DFT results

Formula & Symmetry & Case & Theory & Remark & Result & measured \\
\hline
ZrTi2N4 & Cmcm & Ga substituting for Ti, 1 in 12 & r²SCAN & - & substitution energy 4.97 eV & - \\
Y2OBr2 & - & two-dimensional structure & HSE & - & electron affinity 3.98 eV & - \\
SrAgVO4 & P21/m & neutral antisite vanadium on the Sr sublattice, supercell of 28 atoms & r²SCAN & - & calculated widest gap near the Fermi level 1.458 eV; calculated gap between filled and empty levels 0.076 eV & - \\
ordered Mg0.5Zn0.5Se & Cm & neutral O interstitial, supercell size: 24 atoms, reference: pure elements & GGA-PBEsol & doubtful: it relaxed to a cell whose proportions differ from the given one's by over 8% & defect formation energy -0.98 eV & - \\
Nb4Pt5Ge5 & P1 & neutral vacant Nb site, supercell of 28 atoms & HSE & - & calculated widest gap near the Fermi level 0.391 eV; calculated gap between filled and empty levels 0.000 eV & - \\
Pt5Cu7 & C2/m & - & GGA-PBEsol & - & volume 13.0 Å³/atom & - \\
Ti6FeIn2 & P-62m & Zr dopant on a Ti site (13-fold site), sublattice concentration 1/18 & r²SCAN & - & substitution energy -0.01 eV & - \\
MnCo3Ga4 & P4/mmm & (110) face, film 3.9 angstroms in thickness & HSEsol & doubtful & work function 4.26 eV & - \\
FrRbMnF5 & Pmmm & O dopant on a F site (5-fold site), sublattice concentration 1/20 & HSE & - & calculated widest gap near the Fermi level 3.293 eV; calculated gap between filled and empty levels 3.293 eV; net spin moment of the cell 1 μB; largest spin moment on one atom 3.466 μB & - \\
Pd2Ni & I4/mmm & (100) face, film 6.8 angstroms in thickness & GGA-PBEsol & - & calculated band gap 0.00 eV & - \\
Ti3RuZn2 & P4/mmm & - & HISS & - & calculated band gap 0.00 eV & - \\
Rb2ReFCl5 & I4mm & Br dopant on a Cl site (site 1 of 2), sublattice concentration 1/20 & GAM & - & calculated widest gap near the Fermi level 1.336 eV; calculated gap between filled and empty levels 1.336 eV & - \\
Mn2Fe9Co5 & P4/mmm & neutral Mn vacancy (site 2 of 2), 32-atom cell, from the pure elements & r²SCAN & - & defect formation energy 1.74 eV & - \\
SrCaInN & Cmcm & (001) surface, 14.8 Å film & PET-MAD-S 1.6 (machine-learned potential) & - & surface energy 0.66 J/m2 & - \\
Ru2Cu3Pt5Al4 & Amm2 & - & rMS-RPBEl & doubtful: it includes the strain energy of another functional's geometry & energy of formation -0.30 eV/atom & - \\
Sr2ScSbO6 & P21/c & (010) surface, 5.7 Å film & r²SCAN & - & ionization energy 5.19 eV & - \\
YGe2NbO6 & Amm2 & (010) face, film 6.2 angstroms in thickness & SevenNet-l3i5+D3(BJ) (machine-learned potential) & - & surface energy 0.74 J/m2 & - \\
Ca4IrCu & C2/c & (001) face, film 5.3 angstroms in thickness & GGA-PBEsol & doubtful & density of states within about 0.2 eV of the Fermi level 0.672 states/eV per atom & - \\
Nb2CrRu3 & R-3m & - & PBEsol+DMFT & - & largest lasting moment of a d shell in the paramagnet 0.276 μB; largest instantaneous moment of a d shell 2.026 μB; mass enhancement of the quasiparticles 1.190 & - \\
Fe3PtNi2 & Pmma & (100) face, film 7.3 angstroms in thickness & r²SCAN & - & density of states within about 0.2 eV of the Fermi level 0.802 states/eV per atom; spin polarisation near the Fermi level -63.32 %; largest spin moment on one atom 3.280 μB & - \\
Ti5Ru6As & Immm & (001) surface, 12.9 Å film & GGA-PBEsol & - & surface energy 2.93 J/m2 & - \\
NaOsOCl4 & C2/m & - & r2SCAN+D3(BJ) & doubtful & net moment 0.14 μB/atom & - \\
ZnSnSb2 & I-42d & Ta substituting for Zn, 1 in 8 & r²SCAN & doubtful: the moment doesn't fit the electron count, so bands are partly filled on this k-mesh & net spin moment of the cell 1.667 μB; largest spin moment on one atom 0.931 μB & - \\
K6CuSi2O8 & P-1 & S dopant on an O site (site 3 of 4), 4.17% S doping & PBEsol+U+D3(BJ) & - & net spin moment of the cell 3 μB; largest spin moment on one atom 0.562 μB & - \\
B2 VRu & Pm-3m & Ge dopant on a vanadium site, 25% Ge doping & r²SCAN & doubtful: the cells may be in different spin or electronic states, so their differences needn't come from the stated change & density of states within about 0.4 eV of the Fermi level 0.871 states/eV per atom & - \\
FeB2O4 & C2/c & neutral antisite B on the Fe sublattice, supercell of 28 atoms & PBEsol+U & not the ground state; doubtful: the moment doesn't fit the electron count, so bands are partly filled on this k-mesh & net spin moment of the cell 11.99 μB; largest spin moment on one atom 3.738 μB & - \\
tin monotelluride (SnTe) & Pnma & two-dimensional structure, thickness of 2 layers & LDA & - & electron affinity 3.93 eV & SnTe (cubic, Fm-3m): electron affinity 4.5 eV (298 K) \\
Rh4CuAl5 & P4/mmm & (101) face, film 11.6 angstroms in thickness & optB88-vdW & - & work function 3.93 eV & - \\
ZrWMo2S8 & P-6m2 & neutral S vacancy (site 4 of 4), 36-atom cell & r2SCAN+SOC & - & density of states within about 0.4 eV of the Fermi level 0.189 states/eV per atom & - \\
Sr2RuZnO6 & I4/m & - & GAM & - & density of states within about 0.4 eV of the Fermi level 0.342 states/eV per atom; spin polarisation near the Fermi level 88.04 %; largest spin moment on one atom 1.381 μB & - \\
YSc3Al3N7 & Cm & neutral Al vacancy (site 3 of 3), 42-atom cell & GGA-PBEsol & doubtful: the moment doesn't fit the electron count, so bands are partly filled on this k-mesh & net spin moment of the cell 1.879 μB; largest spin moment on one atom 0.361 μB & - \\
K4Hf5O12 & P-3m1 & neutral vacant O site (3-fold site), supercell size: 42 atoms, reference: pure elements & r2SCAN+D3(BJ) & - & defect formation energy 6.82 eV & - \\